Simulation summary

Ru (#225), compression ∥ [111], all other σ_ij = 0
functional: r2SCAN meta-GGA
remark: past the first instability in r2SCAN
strain energy (at 6% compressive strain): 108.3 meV/atom
strain energy (at 8% compressive strain): 199.2 meV/atom
strain energy (at 10% compressive strain): 319.8 meV/atom
strain energy (at 12% compressive strain): 469.9 meV/atom
strain energy (at 14% compressive strain): 644.7 meV/atom
strain energy (at 15% compressive strain): 737.6 meV/atom